1. monoclinic HfO$_2$, Rh-for-Hf substitution (Rh$_{\mathrm{Hf}}$), charge 0, spin 1/2, about C1 symmetry, nucleus: Hf with 7 O at 2.04 to 2.22 Å, 3.17 Å from the atom with the most spin: DFT-HSE06 (remark: hardly checked against measurements for such a metal; the isotropic part lacks core polarization) isotropic ¹⁷⁷Hf hyperfine coupling a 14.4 MHz, axial ¹⁷⁷Hf hyperfine coupling b (A∥ = a + 2b) 1.04 MHz